When Ta2Mo4C3N3 (space group Cm) is calculated with DFT-r2SCAN, the theoretical density is 11.09 g/cm3, the decomposition energy (negative if stable) is 129 meV/atom, the atomization energy per atom is 6.82 eV atom⁻¹ and the Fermi-level density of states is 0.19 per eV per atom. We ran DFT-HSE06 on CaGa$_{2}$P$_{2}$ (space group P6$_{3}$/mmc) and found that its computed electronic band gap is 0.8 eV. When Mg$_{3}$Pd(OH)$_{6}$Cl$_{2}$ (space group C2/m) is calculated with r2SCAN+rVV10, the net magnetization is 0.0 μB per atom. When TiTaO$_{3}$N (space group P2$_{1}$/c) is calculated with r2SCANh, the net magnetization is 0.0 μB per atom. When CuRuO$_{2}$ (space group P2$_{1}$/m) is calculated with r2SCAN+U, the shear modulus of elasticity is 41 GPa and the elastic modulus is 114 GPa. We ran Boltzmann equation in PET-MAD, on a structure that the potential relaxed and DFT didn't on SrCu4O8 (space group P4/m) (temperature: 300) and found that its κ$_{C}$/(κ$_{P}$ + κ$_{C}$) at room temperature (phonon BTE, ML potential) is 6.90 %, its 4ph share of the total scattering rate of heat-carrying phonons at room temperature (phonon BTE with an ML potential) is 22.2 %, its thermal-conductivity-weighted median phonon mean free path at room temperature from the BTE with a machine-learning interatomic potential is 5.8 nm, its 300 K lattice thermal conductivity (LTC) along a from the Peierls–Boltzmann equation using a machine-learned potential is 0.61 W/m·K, its κ$_{lat}$ along the b axis at room temperature from the phonon Boltzmann equation with a machine-learned potential is 0.61 W/m·K and its c-axis lattice thermal conductivity at room temperature from the Boltzmann transport equation with a machine-learned potential is 12.09 W/m·K. We ran r2SCAN+U, with HSE06's ε∞ on Ca$_{4}$Al$_{3}$CrSiBO$_{14}$ (space group P1) and found that its highest zone-centre vibrational frequency including the LO shift is 1109 1/cm. We ran DFT-r2SCAN on Sr$_{8}$Ti$_{8}$N$_{15}$ (001) (space group P$\bar{4}$m2) and found that its surface energy γ is 0.7 J m-2. We ran DFT-r2SCAN on Ca$_{4}$Sc$_{2}$Pb$_{2}$CO (space group P4/mmm) and found that its volume is 21 Å^3/atom. When MnAlSi (space group P4/nmm) is calculated with DFT-r2SCAN, the formation enthalpy is -0.3 eV atom⁻¹. When PdAu$_{3}$H (space group P4/nmm) is calculated with DFT-r2SCAN, the spin polarization of the current (negative for minority spin) is 0.00 %, the lowest plasma frequency ω$_{p}$ along any direction is 6.49 eV, the largest principal plasma frequency is 6.97 eV, the resistivity × mean free path (ρλ) is 11.1 10⁻¹⁶ Ω m², the resistivity–mean free path product along the most favorable axis is 10.4 10⁻¹⁶ Ω m² and the ρ$_{0λ}$ along the worst transport axis is 12.9 10⁻¹⁶ Ω m². We ran r2SCAN's bands fitted to HSE06's (with spin-orbit coupling) on CaGe3Te4 (space group R3m) (temperature: 600, bands: hse06, carriers: holes, doping: 19) and found that its HSE06 band gap of the underlying bands, including spin–orbit coupling is 0.96 eV. When spinel MgRh$_{2}$O$_{4}$ (space group Fd$\bar{3}$m) (temperature: 300, mass of: Rh, mass: 58.9) is calculated with Boltzmann equation in r2SCAN, with Rh's mass set to 58.9, the relative coherence contribution to the lattice thermal conductivity at room temperature (BTE, r2SCAN, one element's mass changed) is 1.24 %, the 4-phonon to total scattering rate ratio τ$_{4ph}$⁻¹/τ$_{tot}$⁻¹ for heat-carrying modes with one element's mass rescaled (phonon BTE, r2SCAN, 300 K) is 2.8 %, the phonon mean free path at 50% cumulative lattice thermal conductivity at room temperature (BTE, r2SCAN, one element's mass changed) is 148.1 nm, the BTE-calculated LTC along the a axis at room temperature using r2SCAN with one element assigned a different mass is 58.93 W/m·K, the b-direction κ$_{ph}$ at room temperature from the Peierls–Boltzmann equation at the r²SCAN level, with one element assigned a different atomic mass is 58.93 W/m·K and the κ$_{ph}$ ∥ c (300 K, phonon BTE, DFT-r2SCAN, modified mass for one element) is 58.93 W/m·K. We ran DFT-r2SCAN on NiAl$_{8}$Ge (space group P4/mmm) and found that its theoretical density is 3.77 g/cm3, its decomposition energy (negative if stable) is 101 meV/atom, its atomization energy per atom is 3.79 eV atom⁻¹ and its Fermi-level density of states is 0.35 per eV per atom. We ran r2SCAN+rVV10 on Ba$_{4}$GaSb$_{3}$O$_{12}$ (space group I4$_{1}$/amd) and found that its volume is 14 Å^3/atom. When Cs$_{2}$TlAs$_{3}$P$_{4}$ (space group Cc) is calculated with r2SCAN+rVV10, the K$_{0}$ is 13 GPa.